{"compound": "BiCdSe2I", "space_group": "C2/m", "method": "DFT-HSE06", "calculated least direct gap [eV]": 2.04}
{"compound": "Ga3Nb3Si2O13", "space_group": "P-62m", "method": "DFT-HSE06", "calculated least direct gap [eV]": 2.14}
{"compound": "Pb₂GeF₈", "space_group": "#12", "method": "DFT-HSE06", "calculated least direct gap [eV]": 6.23}
{"compound": "SnHPO₃", "space_group": "#9", "method": "DFT-HSE06", "calculated least direct gap [eV]": 4.64}
{"compound": "BeZrF₆", "space_group": "#225", "method": "DFT-HSE06", "calculated least direct gap [eV]": 8.74}
{"compound": "ordered Na₀.₅Li₀.₅CuTe", "space_group": "#11", "method": "DFT-HSE06", "calculated least direct gap [eV]": 1.87, "density [g/cm³]": 5.50, "energy above competing phases [meV/atom]": 33}
{"compound": "NbO₂Br", "space_group": "#40", "method": "DFT-HSE06", "calculated least direct gap [eV]": 2.69}
{"compound": "Lu(NO₂)Cl₂", "space_group": "#38", "method": "DFT-HSE06", "calculated least direct gap [eV]": 4.65}